First-principles data

reaction TiCl* → Ti* + Cl* on Si-terminated C54-TiSi2(111) precovered with 8.8 Si per nm², cell cross-section 1.36 nm^2 by optB88-vdW//rev-vdW-DF2 (remark: this method puts whole depositions too far uphill) -> reaction energy with each species adsorbed separately 0.90 eV